Ni2Sn3 (P-3m1)
functional: hybrid DFT (HSE06)
bulk modulus: 91 GPa